Computed values

crystal, case, functional, remark, Br 3d binding energy minus that of bromine substituting for tellurium in charge state +1 [eV], initial-state contribution to the Br 3d core-level shift relative to substitutional Br on the Te site in charge state +1 [eV], final-state component of the Br 3d CLS (vs. Br_Te with q = +1) [eV]
cubic CdTe, "Br(Te)-V(Cd) complex, charge -1, atom: Br with 3 Cd at 2.84 Å, part of the defect", r²SCAN ΔSCF, "such values missed their lab check, which had only other elements", -0.70, -0.80, 0.10